2H-aluminium nitride, H$_{i}$-Ge$_{Al}$ complex, charge -1, spin 1/2, about Cs symmetry, nucleus: N with 3 Al at 1.85 to 1.87 Å and 1 Ge at 2.10 Å, 2.1 Å from the atom with the most spin
functional: HSE06
remark: this charge is never the stable one
¹⁴N principal hyperfine coupling constant (smallest in magnitude): 53.7 MHz
¹⁴N HFC principal value A$_{ii}$ (second largest in magnitude): 54.0 MHz
principal ¹⁴N hyperfine coupling constant of largest magnitude: 72.7 MHz
part of the ¹⁴N hyperfine constant a$_{iso}$ due to core-electron spin polarization: -5.34 MHz

rutile tin(IV) oxide [P4$_2$/mnm, no. 136], Zn$_{Sn}$-N$_{O}$ complex, charge -2, spin 1/2, about C2v symmetry, nucleus: N with 1 Zn at 2.06 Å and 2 Sn at 2.08 Å, part of the defect and with the most spin
functional: HSE06
¹⁴N principal hyperfine coupling constant (smallest in magnitude): -13.8 MHz
¹⁴N HFC principal value A$_{ii}$ (second largest in magnitude): -14.9 MHz
principal ¹⁴N hyperfine coupling constant of largest magnitude: 109 MHz
part of the ¹⁴N hyperfine constant a$_{iso}$ due to core-electron spin polarization: -42.8 MHz

α-gallium mononitride, N$_{i}$-Fe$_{Ga}$ complex, charge +2, spin 2, about C1 symmetry, nucleus: N with 1 N at 1.18 Å, 1 Fe at 2.04 Å and 1 Ga at 2.24 Å, part of the defect, 2.04 Å from the atom with the most spin
functional: HSE06
remark: may be spin-contaminated
¹⁴N principal hyperfine coupling constant (smallest in magnitude): -3.08 MHz
¹⁴N HFC principal value A$_{ii}$ (second largest in magnitude): 5.26 MHz
principal ¹⁴N hyperfine coupling constant of largest magnitude: 5.34 MHz
part of the ¹⁴N hyperfine constant a$_{iso}$ due to core-electron spin polarization: 3.08 MHz

BN [F-43m], vacancy of B next to interstitial H, charge 0, spin 1, about C3v symmetry, nucleus: N with 4 B at 1.56 to 1.58 Å, 2.45 Å from the atom with the most spin, mean of 3 alike
functional: HSE06
¹⁴N principal hyperfine coupling constant (smallest in magnitude): 1.57 MHz
¹⁴N HFC principal value A$_{ii}$ (second largest in magnitude): 1.60 MHz
principal ¹⁴N hyperfine coupling constant of largest magnitude: 4.85 MHz
part of the ¹⁴N hyperfine constant a$_{iso}$ due to core-electron spin polarization: -0.98 MHz

beta-trisilicon tetranitride, Pd$_{Si}$, charge +1, spin 1/2, about Cs symmetry, nucleus: N with 3 Si at 1.71 to 1.73 Å, 4.39 Å from the atom with the most spin
functional: HSE06
¹⁴N principal hyperfine coupling constant (smallest in magnitude): 2.68 MHz
¹⁴N HFC principal value A$_{ii}$ (second largest in magnitude): 2.82 MHz
principal ¹⁴N hyperfine coupling constant of largest magnitude: 8.24 MHz
part of the ¹⁴N hyperfine constant a$_{iso}$ due to core-electron spin polarization: -1.75 MHz